First-principles data

crystal & space group & system & method & mean screening shift of Ni 2p3/2 [eV] \\
\hline
tetragonal lanthanum nickel antimonide (LaNi₂Sb₂) & #129 & element: Ni & r2SCAN & -0.06 \\
hexagonal La₂NiCuSn₂ intermetallic & #187 & element: Ni & r2SCAN & -0.19 \\
tetragonal lanthanum nickel germanide (LaNiGe) & #109 & element: Ni & r2SCAN & -0.19 \\
orthorhombic WNiOs₂ intermetallic & #63 & element: Ni & r2SCAN & -0.29 \\